DFT results

Calculations on Pd$_{2}$SnGe [Pmn2$_{1}$, no. 31] with SevenNet-0 (machine-learned potential) yield a volume per atom of 18.3 A^3/atom. Calculations on SnGe$_{2}$SeTe$_{2}$ [P3m1, no. 156] with DFT (PBE) yield a volume per atom of 28.2 A^3/atom.